First-principles data

A (110) slab of Heusler YAu2In (space group No. 225) (slab thickness = 4.9 Å) was studied in SevenNet-l3i5 (machine-learned potential), where its surface formation energy equals 0.7 J m⁻².
A (100) slab of Pt4CuSn (space group No. 12) (slab thickness = 8.8 Å) was studied in r2SCAN, where its surface formation energy equals 1.4 J m⁻².
Within PBEsol, a (101) slab of Hf2Ti4In2C (space group No. 139) (slab thickness = 4.9 Å) (remark: doubtful: the reference from which the result counts may be unsound) is found to have a surface formation energy of 1.8 J m⁻².
Within PET-OMAD-S (machine-learned potential), the (100) surface of CaMgSb2 (space group Pmmn) (4.4 Å film) is found to have a surface formation energy of 0.6 J m⁻².